We ran HSE06 on the (100) surface of Pb4SnTe5 (Immm) (6.8 Å film) and found that its ionization potential is 4.41 eV.
When the (100) surface of LiMgBN2 (I-4m2) (11.3 Å film) is calculated with HSEsol (remark: doubtful: it includes the strain energy of another functional's geometry), the surface energy is 0.76 J/m².
We ran HSE06 on the Se_{Al} defect in 3R-CuAlO2 (on 1 of 7 sublattice sites) (remark: doubtful: it includes the strain energy of another functional's geometry) and found that its substitution energy is 10.50 eV.
When the (110) Ti2NbIn surface (P4/mmm) (7.1 Å thick film) is calculated with PBEsol, the calculated band gap is 0.00 eV.